Relaxed structures from a DFT study of interstitial K in InAl3P4 (P-43m)

They can include metastable forms and reference structures, such as a clean host or a free molecule. Learned potentials proposed many of the starting structures, and made any amorphous part.

A periodic cell (Al36In12KP48, charge -1), relaxed in r2SCAN:
97
Lattice="5.5794 11.1589 5.5794 5.5794 5.5794 -11.1589 -5.5794 11.1589 -5.5794" pbc="T T T"
In -0.004 16.729 -16.725
P 1.44 18.183 -15.255
P 1.474 15.257 -12.631
Al 2.787 8.377 -11.153
In 5.582 11.163 -11.152
Al -2.773 13.923 -11.151
Al 2.881 13.984 -11.196
In -0.013 16.704 -11.209
Al 2.783 19.504 -11.19
In 0.24 11.396 -10.913
P 1.448 18.159 -9.789
P 4.129 9.706 -9.69
P 7.037 12.609 -9.69
P -1.446 15.266 -9.698
P 4.17 15.273 -9.732
P 4.119 20.839 -9.708
P 1.664 12.803 -9.552
Al 5.683 19.442 -8.488
Al 2.72 22.392 -8.476
Al 5.602 13.954 -8.363
Al 2.693 16.651 -8.434
Al -0.05 19.386 -8.396
Al 5.587 25.08 -8.367
Al 0.074 8.421 -8.263
Al 5.574 8.361 -8.349
Al 2.858 11.161 -8.299
Al 8.356 11.18 -8.32
Al -0.009 13.968 -8.299
Al -2.745 11.232 -8.243
P 4.186 18.012 -7.263
P 1.297 20.905 -7.234
P 4.1 7.024 -7.047
P 7.023 9.71 -7.021
P 4.176 12.633 -6.996
P 1.435 15.25 -6.974
P 7.049 15.31 -7.046
P 9.699 18.193 -7.03
P 7.014 20.891 -6.998
P 4.165 23.739 -7.005
P 1.549 9.714 -6.949
P -1.465 12.709 -6.918
Al 1.909 18.617 -6.527
K 3.987 20.691 -6.402
In 0.015 11.171 -5.577
Al 2.794 13.927 -5.561
Al 8.399 13.981 -5.625
In 5.573 16.758 -5.585
Al 2.823 8.353 -5.54
In 5.573 11.127 -5.537
Al -2.812 13.988 -5.491
In -0.059 16.695 -5.52
P 7.027 12.69 -4.19
P 1.485 18.222 -4.166
P 1.464 7.013 -4.122
P -1.446 9.697 -4.135
P 4.122 9.663 -4.1
P 1.474 12.606 -4.097
P 4.127 15.297 -4.132
P 9.704 15.271 -4.108
P 7.022 18.219 -4.112
P -1.494 15.274 -4.023
P 4.402 21.151 -3.741
Al 2.755 5.532 -2.777
Al 0.016 8.363 -2.806
Al -2.777 11.148 -2.793
Al 2.803 11.135 -2.782
Al 0.022 13.938 -2.77
Al 5.584 13.969 -2.799
Al 8.35 16.732 -2.801
Al 2.786 16.771 -2.827
Al 0.045 19.521 -2.82
P -1.441 7.02 -1.486
P 1.458 9.694 -1.456
P -1.437 12.605 -1.463
P 4.158 12.607 -1.482
P 1.471 15.307 -1.47
P -1.425 18.212 -1.465
P 4.131 18.201 -1.462
P 1.432 4.093 -1.431
P 4.045 6.97 -1.431
P 7.046 15.268 -1.446
P 1.456 20.871 -1.447
Al 2.841 13.967 -0.062
Al 2.774 8.35 -0.003
In 5.606 11.141 -0.004
In 0.021 11.163 -0.008
In 0.002 16.733 0.001
In 5.578 16.739 -0.008
Al 2.793 19.525 -0.008
P 4.143 9.683 1.438
P 1.564 12.594 1.377
P 4.138 15.272 1.45
P 7.059 12.59 1.473
P 1.47 18.18 1.456
Al 2.828 11.142 2.78
Al 5.584 13.923 2.787
Al 2.791 16.712 2.789

A periodic cell (Al18In6KP24, charge -1), relaxed in r2SCAN with forces of up to 0.14 eV/Å left:
49
Lattice="-5.5794 -5.5794 5.5794 -5.5794 5.5794 5.5794 -5.5794 0 -11.1589" pbc="T T T"
P -7.131 1.424 -7.023
Al -8.415 -2.756 -5.579
In -5.638 -0.025 -5.603
Al -8.601 2.538 -5.407
P -9.685 -4.197 -4.188
P -7.08 -1.455 -4.1
P -4.199 1.423 -4.132
P -9.817 1.268 -3.957
Al -11.199 -2.923 -2.941
Al -5.628 -2.761 -2.758
Al -2.852 -0.021 -2.825
Al -5.682 2.731 -2.802
Al -11.182 2.871 -2.848
Al -8.416 -0.109 -2.692
K -13.158 -1.106 -1.596
P -7.055 -4.139 -1.45
P -4.158 -1.439 -1.464
P -9.713 4.158 -1.486
P -9.813 -1.545 -1.437
P -7.12 1.417 -1.427
P -12.523 1.656 -1.37
Al -8.443 -2.843 -0.004
In -5.626 -0.024 0.006
In -0.08 -0.004 -0.039
Al -8.419 2.816 -0.014
In -11.077 0.075 0.101
P -12.679 -1.501 1.435
P -7.126 -1.479 1.425
P -7.094 4.117 1.438
P -1.544 -1.397 1.459
P -4.214 1.449 1.459
P -9.703 1.508 1.523
Al -5.665 -2.797 2.772
Al -8.482 -0.1 2.783
Al -13.937 -0.009 2.782
Al -2.866 0.01 2.77
Al -5.76 2.671 2.786
P -7.107 -4.154 4.075
P -9.815 -1.533 4.101
P -4.147 -1.5 4.064
P -7.199 1.338 4.077
P -4.573 3.684 4.427
In -5.561 0.017 5.442
Al -8.435 -2.852 5.548
In -11.172 -0.032 5.59
Al -8.397 2.782 5.567
P -7.001 -1.529 6.831
P -9.82 1.516 6.997
Al -7.57 0.962 7.488

A periodic cell (Al18In6KP24, atomic moments summing to 0.2 μB), relaxed in r2SCAN:
49
Lattice="-5.5794 -5.5794 5.5794 -5.5794 5.5794 5.5794 -5.5794 0 -11.1589" pbc="T T T"
K -5.582 -0.039 -8.366
P -7.127 1.544 -6.93
Al -8.317 -2.737 -5.647
Al -8.429 2.838 -5.501
In -5.563 0.012 -5.411
P -9.62 -4.031 -4.218
P -7.044 -1.475 -4.093
P -9.696 1.403 -4.123
Al -11.166 -2.679 -2.782
Al -8.352 -0.003 -2.764
Al -2.794 -0.019 -2.783
Al -11.17 2.618 -2.789
Al -5.576 2.788 -2.751
P -4.135 -1.469 -1.482
P -7.006 -4.106 -1.412
P -9.69 -1.438 -1.431
P -12.635 1.403 -1.442
P -7.013 1.427 -1.443
P -9.607 4.008 -1.33
Al -8.372 -2.784 0.008
In -11.157 -0.007 0.023
In -5.572 -0.045 -0.011
Al -8.303 2.699 0.089
P -7.039 -1.456 1.445
P -4.163 1.475 1.422
P -9.675 -4.094 1.502
P -12.593 -1.464 1.487
P -9.708 1.411 1.49
P -7.034 4.113 1.496
Al -5.595 -2.793 2.761
Al -13.822 0.014 2.827
Al -8.374 -0.049 2.795
Al -2.926 0.02 2.765
Al -11.157 2.775 2.788
Al -5.593 2.773 2.804
P -7.072 -4.092 4.09
P -9.708 -1.46 4.145
P -4.151 -1.467 4.1
P -7.04 1.41 4.103
P -4.117 4.099 4.101
Al -8.441 2.699 5.506
Al -8.375 -2.784 5.586
In -11.175 -0.048 5.598
In -5.584 -0.008 5.562
P -7.136 4.011 6.919
P -7.054 -1.434 7.02
P -9.737 1.428 7.031
Al -8.397 0.001 8.354
In -11.172 0.021 10.994

A periodic cell (Al18In6KP24, charge +1), relaxed in HSE06:
49
Lattice="-5.5794 -5.5794 5.5794 -5.5794 5.5794 5.5794 -5.5794 0 -11.1589" pbc="T T T"
P -7.046 -1.432 -9.677
P -7.061 1.475 -7.022
Al -8.541 -2.634 -5.7
In -5.596 0.057 -5.569
Al -8.395 2.795 -5.568
P -9.793 -4.141 -4.135
P -7.042 -1.377 -4.119
P -9.73 1.474 -4.113
Al -11.225 -2.81 -2.827
Al -2.769 0.049 -2.789
Al -8.356 0.063 -2.803
Al -11.208 2.774 -2.793
Al -5.59 2.794 -2.769
Al -5.459 -2.635 -2.622
P -9.574 -1.597 -1.601
P -12.633 1.43 -1.473
P -7.023 -4.141 -1.369
P -7.043 1.475 -1.431
P -4.047 -1.346 -1.349
P -9.799 4.03 -1.346
In -10.965 -0.21 -0.193
Al -8.348 -2.81 0.047
In -5.605 0.049 0.049
Al -8.349 2.774 0.062
K -12.543 1.382 1.382
P -9.718 -4.108 1.474
P -12.614 -1.482 1.454
P -7.057 -1.428 1.462
P -9.684 1.432 1.473
P -4.14 1.505 1.463
P -7.043 4.138 1.488
Al -5.62 -2.782 2.767
Al -8.368 0.008 2.826
Al -2.797 0.057 2.764
Al -5.593 2.805 2.818
Al -14.109 -0.127 2.95
P -4.227 -1.343 4.042
P -7.038 -4.094 4.133
P -9.713 -1.448 4.129
P -7.061 1.486 4.146
P -4.136 4.128 4.135
Al -8.386 -2.77 5.576
In -11.136 -0.027 5.623
In -5.63 0.043 5.608
Al -8.361 2.795 5.633
In -5.623 5.558 5.551
P -7.064 -1.436 7.033
P -9.72 1.468 7.053
Al -8.402 0 8.368

A periodic cell (Al18In6KP24, net moment 1 μB), relaxed in HSE06:
49
Lattice="-5.5794 -5.5794 5.5794 -5.5794 5.5794 5.5794 -5.5794 0 -11.1589" pbc="T T T"
Al -8.343 -0.008 -8.333
P -9.697 -1.442 -7.03
P -7.012 1.482 -7.033
P -9.685 4.103 -7.043
Al -8.316 -2.717 -5.598
In -5.577 0.001 -5.583
Al -8.318 2.824 -5.569
In -11.011 0.041 -5.441
P -9.687 -4.04 -4.205
P -12.545 -1.491 -4.12
P -7.185 -1.245 -4.095
P -9.688 1.606 -4.042
Al -5.702 -2.608 -2.869
Al -11.096 -2.781 -2.752
Al -2.754 -0.027 -2.783
Al -5.541 2.733 -2.766
Al -11.197 2.885 -2.753
Al -8.436 0.135 -2.708
P -12.759 1.483 -1.608
P -9.68 4.345 -1.63
P -6.984 -4.095 -1.51
P -4.11 -1.487 -1.486
P -9.661 -1.429 -1.386
P -7.038 1.491 -1.372
In -11.331 0.037 -0.18
Al -8.446 2.991 -0.145
Al -8.322 -2.85 0.02
In -16.7 -0.023 0.005
In -5.527 -0.023 0.01
P -10.512 2.276 0.638
P -1.477 -1.432 1.433
P -7.041 4.091 1.444
P -9.674 -4.157 1.466
P -6.853 -1.629 1.451
P -12.542 -1.436 1.472
P -4.12 1.399 1.523
K -8.992 0.414 1.978
Al -13.897 0.131 2.658
Al -5.424 -2.934 2.787
Al -5.577 2.755 2.809
Al -7.38 -1.004 3.724
P -6.994 -4.155 4.123
P -9.666 -1.599 4.229
P -6.971 1.377 4.164
In -11.169 -0.04 5.538
Al -8.338 2.755 5.554
Al -8.327 -2.909 5.676
P -9.649 1.356 6.949
Al -8.383 -0.073 8.291

A periodic cell (Al18In6KP24, charge -1), relaxed in HSE06:
49
Lattice="-5.5794 -5.5794 5.5794 -5.5794 5.5794 5.5794 -5.5794 0 -11.1589" pbc="T T T"
Al -8.354 0.006 -8.337
P -9.673 -1.446 -7.035
P -7.012 1.478 -7.027
Al -8.313 -2.723 -5.605
In -5.57 0.005 -5.576
Al -8.32 2.824 -5.572
In -11.133 5.519 -5.59
In -11.016 0.007 -5.445
P -9.71 -4.045 -4.222
P -12.551 -1.491 -4.088
P -7.19 -1.245 -4.1
P -9.694 1.606 -4.052
Al -5.719 -2.611 -2.863
Al -2.754 -0.063 -2.784
Al -5.562 2.729 -2.764
Al -11.194 2.881 -2.752
Al -11.105 -2.782 -2.747
Al -8.45 0.136 -2.717
P -12.74 1.474 -1.597
P -9.682 4.346 -1.633
P -6.989 -4.116 -1.518
P -15.24 -1.472 -1.476
P -4.125 -1.495 -1.485
P -9.663 -1.435 -1.395
P -7.045 1.467 -1.378
In -11.301 0.038 -0.159
Al -8.437 2.984 -0.162
Al -8.32 -2.855 0.004
In -5.528 -0.034 0.024
P -10.498 2.278 0.649
P -6.896 -1.619 1.419
P -7.041 4.079 1.429
P -9.671 -4.159 1.474
P -12.55 -1.436 1.465
P -1.483 -1.429 1.456
P -4.106 1.428 1.501
K -8.942 0.503 2.074
Al -13.909 0.134 2.64
Al -5.474 -2.897 2.804
Al -5.572 2.769 2.819
Al -7.332 -1.062 3.775
P -7.002 -4.201 4.112
P -9.698 -1.594 4.187
P -6.938 1.417 4.195
In -11.158 -0.055 5.534
Al -8.297 -2.866 5.623
Al -8.326 2.771 5.555
P -9.667 1.382 6.956
Al -8.384 -0.054 8.284

A periodic cell (Al18In6KP24, charge +1), relaxed in DD-RSH-CAM:
49
Lattice="-5.5794 -5.5794 5.5794 -5.5794 5.5794 5.5794 -5.5794 0 -11.1589" pbc="T T T"
P -7.048 -1.434 -9.674
P -7.064 1.477 -7.024
Al -8.54 -2.635 -5.699
In -5.596 0.058 -5.569
Al -8.395 2.796 -5.567
P -9.791 -4.139 -4.133
P -7.045 -1.378 -4.116
P -9.728 1.477 -4.111
Al -11.225 -2.81 -2.828
Al -2.769 0.05 -2.789
Al -8.356 0.063 -2.803
Al -11.209 2.773 -2.792
Al -5.59 2.795 -2.769
Al -5.459 -2.635 -2.622
P -9.569 -1.602 -1.606
P -12.635 1.431 -1.473
P -7.025 -4.139 -1.37
P -4.044 -1.348 -1.351
P -7.046 1.478 -1.433
P -9.797 4.027 -1.348
In -10.963 -0.211 -0.195
Al -8.348 -2.81 0.047
In -5.605 0.048 0.048
Al -8.349 2.773 0.063
K -12.542 1.381 1.381
P -9.716 -4.105 1.476
P -12.616 -1.482 1.455
P -7.06 -1.43 1.465
P -9.684 1.433 1.474
P -4.138 1.507 1.464
P -7.045 4.136 1.491
Al -5.62 -2.782 2.767
Al -8.368 0.009 2.826
Al -2.798 0.058 2.764
Al -5.593 2.805 2.818
Al -14.109 -0.126 2.95
P -4.224 -1.345 4.039
P -7.041 -4.091 4.131
P -9.71 -1.451 4.126
P -7.063 1.488 4.144
P -4.133 4.126 4.133
Al -8.386 -2.77 5.576
In -11.136 -0.028 5.623
In -5.63 0.043 5.608
Al -8.361 2.794 5.634
In -5.622 5.558 5.551
P -7.067 -1.438 7.035
P -9.718 1.47 7.056
Al -8.402 0.001 8.369

A periodic cell (Al18In6KP24, net moment 1 μB), relaxed in DD-RSH-CAM:
49
Lattice="-5.5794 -5.5794 5.5794 -5.5794 5.5794 5.5794 -5.5794 0 -11.1589" pbc="T T T"
Al -8.344 -0.008 -8.331
P -9.698 -1.444 -7.034
P -7.012 1.482 -7.034
P -9.682 4.101 -7.046
Al -8.318 -2.715 -5.598
In -5.576 -0.003 -5.582
Al -8.316 2.825 -5.57
In -11.011 0.045 -5.441
P -9.686 -4.037 -4.204
P -12.547 -1.493 -4.12
P -7.19 -1.247 -4.091
P -9.685 1.611 -4.04
Al -5.702 -2.607 -2.868
Al -11.096 -2.78 -2.751
Al -2.753 -0.026 -2.782
Al -5.54 2.731 -2.765
Al -11.197 2.887 -2.754
Al -8.438 0.135 -2.707
P -12.76 1.487 -1.609
P -9.676 4.342 -1.634
P -6.986 -4.093 -1.513
P -4.106 -1.49 -1.488
P -9.657 -1.432 -1.386
P -7.04 1.492 -1.373
In -11.331 0.037 -0.179
Al -8.445 2.991 -0.144
Al -8.323 -2.852 0.021
In -16.7 -0.022 0.004
In -5.525 -0.023 0.008
P -10.513 2.284 0.638
P -1.481 -1.432 1.435
P -7.044 4.089 1.448
P -9.673 -4.158 1.468
P -6.854 -1.631 1.451
P -12.542 -1.439 1.476
P -4.12 1.401 1.528
K -8.991 0.412 1.978
Al -13.897 0.131 2.656
Al -5.422 -2.936 2.783
Al -5.578 2.755 2.812
Al -7.38 -1.008 3.722
P -6.996 -4.148 4.121
P -9.664 -1.601 4.226
P -6.976 1.377 4.159
In -11.171 -0.04 5.537
Al -8.336 2.755 5.554
Al -8.33 -2.909 5.678
P -9.645 1.355 6.948
Al -8.381 -0.073 8.291

A periodic cell (Al18In6KP24, charge -1), relaxed in DD-RSH-CAM:
49
Lattice="-5.5794 -5.5794 5.5794 -5.5794 5.5794 5.5794 -5.5794 0 -11.1589" pbc="T T T"
Al -8.354 0.006 -8.335
P -9.674 -1.448 -7.039
P -7.013 1.478 -7.027
Al -8.315 -2.721 -5.606
In -5.569 0.001 -5.576
Al -8.318 2.825 -5.573
In -11.134 5.521 -5.592
In -11.016 0.01 -5.445
P -9.709 -4.042 -4.221
P -12.553 -1.493 -4.089
P -7.195 -1.248 -4.097
P -9.692 1.61 -4.051
Al -5.719 -2.61 -2.862
Al -2.752 -0.061 -2.782
Al -5.562 2.726 -2.763
Al -11.195 2.883 -2.753
Al -11.105 -2.781 -2.746
Al -8.452 0.137 -2.716
P -12.741 1.478 -1.598
P -9.678 4.344 -1.638
P -6.991 -4.115 -1.52
P -15.237 -1.473 -1.479
P -4.122 -1.497 -1.488
P -9.659 -1.439 -1.395
P -7.047 1.468 -1.379
In -11.3 0.037 -0.158
Al -8.436 2.984 -0.162
Al -8.32 -2.858 0.005
In -5.527 -0.035 0.024
P -10.498 2.286 0.648
P -6.898 -1.622 1.421
P -7.044 4.077 1.434
P -9.669 -4.159 1.476
P -12.55 -1.439 1.469
P -1.486 -1.429 1.458
P -4.107 1.429 1.506
K -8.941 0.502 2.075
Al -13.909 0.135 2.638
Al -5.471 -2.9 2.798
Al -5.573 2.77 2.821
Al -7.332 -1.064 3.774
P -7.005 -4.191 4.11
P -9.695 -1.596 4.183
P -6.943 1.417 4.191
In -11.158 -0.056 5.533
Al -8.302 -2.866 5.627
Al -8.324 2.771 5.554
P -9.661 1.381 6.955
Al -8.382 -0.054 8.285
